Compound  Space group  System  Theory  Remark  Result
MgRh2Si  Fm-3m  (110) slab, 6.3 Å thin film  r2SCAN  -  density of states within about 0.2 eV of the Fermi level 0.469 states/eV per atom
Hf5Ru4Co  P4/mmm  -  r2SCAN  -  density of states within about 0.2 eV of the Fermi level 0.370 states/eV per atom
NbW2Mo  F-43m  (110) surface, 11.2 Å film  r2SCAN+SOC  doubtful  density of states within about 0.2 eV of the Fermi level 0.629 states/eV per atom
Ta2VRu5  Pbam  (100) slab, 8.0 Å thin film  r2SCAN  -  density of states within about 0.2 eV of the Fermi level 0.770 states/eV per atom
ZrCoC  P-62m  (10-10) slab, 10.3 Å thin film  r2SCAN+rVV10  -  density of states within about 0.2 eV of the Fermi level 0.210 states/eV per atom; spin polarisation near the Fermi level 2.72 %; largest spin moment on one atom 1.582 μB
CaCuAl  -  (100) thin film, roughly 14 angstroms thick, using the ordered phase's crystallographic axes, outermost copper atoms replaced by zinc  HSE06  -  density of states within about 0.2 eV of the Fermi level 0.387 states/eV per atom
Y3Ni2CuAl3  -  (10-10) thin film, ~12 Å thick, indexed on the ordered crystal's axes  mBEEF  -  density of states within about 0.2 eV of the Fermi level 0.772 states/eV per atom
Li2NbF6  P-31m  (10-10) slab, 8.6 Å thin film  PBEsol  -  density of states within about 0.2 eV of the Fermi level 1.591 states/eV per atom
CrMn2Si  P4/mmm  -  WC  -  density of states within about 0.2 eV of the Fermi level 0.690 states/eV per atom; mean Fermi velocity 2.614 10⁵ m/s
MgAuZn2  I-4m2  (100) surface, 10.1 Å film  r2SCAN  -  density of states within about 0.2 eV of the Fermi level 0.309 states/eV per atom
BaZn  -  (110) thin film, thickness of about 11 Å, with substitution of the outermost Ba by La  PBEsol  -  density of states within about 0.2 eV of the Fermi level 0.912 states/eV per atom
Pd2AuBi4  R-3m  (10-11) slab, 3.9 Å thin film  r2SCAN  -  density of states within about 0.2 eV of the Fermi level 0.159 states/eV per atom
Ti2WCo3Ge3  Amm2  (010) slab, 15.7 Å thin film  PBEsol  -  density of states within about 0.2 eV of the Fermi level 0.851 states/eV per atom; spin polarisation near the Fermi level -12.91 %; largest spin moment on one atom 1.014 μB
Co2PtAl3  P4/mmm  -  PBEsol  -  density of states within about 0.2 eV of the Fermi level 0.332 states/eV per atom; shear modulus (Hill average) 102.6 GPa; Young's modulus (Hill average) 262.5 GPa; elastic constant C11 361.9 GPa; elastic constant C12 83.57 GPa; elastic constant C13 158.6 GPa
MgZrSb  -  (100) film, about 11 Å thick (on the ordered crystal's own axes), with In for the outermost Mg  HSEsol  -  density of states within about 0.2 eV of the Fermi level 0.407 states/eV per atom
Zr2Pd4ZnAl  P-3m1  (10-10) surface, 7.4 Å film  vdW-DF3-opt2  -  density of states within about 0.2 eV of the Fermi level 0.603 states/eV per atom
beta-Nb2C  P-31m  (10-10) surface, 10.9 Å film  HSE06  -  density of states within about 0.2 eV of the Fermi level 0.402 states/eV per atom
Pd4Ni2Ge2Si  Amm2  (010) slab, 21.7 Å thin film  HISS  -  density of states within about 0.2 eV of the Fermi level 0.184 states/eV per atom
BaZnAl3  -  (100) thin film, thickness of about 13 Å, with substitution of the outermost Zn by Cd  HSE06  doubtful  density of states within about 0.2 eV of the Fermi level 0.359 states/eV per atom
Fe2CoNi3  Cmmm  (010) surface, 5.2 Å film  r2SCAN+rVV10  -  density of states within about 0.2 eV of the Fermi level 0.869 states/eV per atom; largest spin moment on one atom 3.261 μB
Ti5Pt4Pd  P4/mmm  (110) slab, 7.9 Å thin film  HSE06  -  density of states within about 0.2 eV of the Fermi level 0.768 states/eV per atom
Sr2TcO4  I4/mmm  (001) surface, 12.8 Å film  r2SCAN+rVV10  -  density of states within about 0.2 eV of the Fermi level 0.322 states/eV per atom
Fe5Pt3PdNi  P4mm  (110) slab, 5.6 Å thin film  PBEsol  -  density of states within about 0.2 eV of the Fermi level 0.952 states/eV per atom; spin polarisation near the Fermi level -58.63 %; largest spin moment on one atom 3.178 μB
RuRh  -  (10-11) thin film, thickness ≈ 9 Å, indexed as {20-21} in the underlying hexagonal cell, Pt substituted for the outermost Rh  r2SCAN  -  density of states within about 0.2 eV of the Fermi level 1.181 states/eV per atom
Sr3Au2Sn  P4/mmm  (101) slab, 10.8 Å thin film  PBEsol  -  density of states within about 0.2 eV of the Fermi level 0.517 states/eV per atom
Mn3P  Cmcm  (001) surface, 8.6 Å film  HSE06  not the ground state  density of states within about 0.2 eV of the Fermi level 0.389 states/eV per atom; spin polarisation near the Fermi level -2.13 %; largest spin moment on one atom 4.226 μB
Ba3Ga2  C2/c  (110) slab, 12.3 Å thin film  HSE06  -  density of states within about 0.2 eV of the Fermi level 0.673 states/eV per atom
ZrVSnSe6  Cm  ultrathin sheet, 1-layer-thick film  LDA  -  density of states within about 0.2 eV of the Fermi level 0.544 states/eV per atom; largest spin moment on one atom 1.006 μB
SrPtIn  -  (001) thin film, roughly 14 angstroms thick, using the ordered phase's crystallographic axes, outermost platinum atoms replaced by nickel  HSE06  -  density of states within about 0.2 eV of the Fermi level 0.425 states/eV per atom
LaRu2NiGa4  R-3m  (10-10) slab, 3.6 Å thin film  HSE06  -  density of states within about 0.2 eV of the Fermi level 0.285 states/eV per atom
YCu4P2  P42/mnm  (001) slab, 5.6 Å thin film  r2SCAN+SOC  -  density of states within about 0.2 eV of the Fermi level 0.298 states/eV per atom
RhPtCu4  P4/mmm  (110) surface, 5.7 Å film  r2SCAN  -  density of states within about 0.2 eV of the Fermi level 0.870 states/eV per atom